Q: What does r2SCAN with spin-orbit coupling give for Sc2CI2 (R-3m)?
A: The signed inversion gap at the r2SCAN level (positive if normal, negative if inverted) is 1.36 eV.

Q: What does r2SCAN give for La3SbN2 (P21/m, no. 11)?
A: The mass density is 5.98 g/cm³, the formation energy with respect to competing phases is 49 meV per atom and the cohesive energy is 5.50 eV/atom.